Simulation summary

According to r²SCAN, Ca2MgAu4Sn3 (P-4m2) has a states at Fermi level with spin-orbit coupling of 0.40 per eV per atom. At the r²SCAN level, TaCoZn (No. 63) shows a states at Fermi level with spin-orbit coupling of 0.58 per eV per atom and a cohesive energy with spin-orbit coupling of 4.66 eV/atom.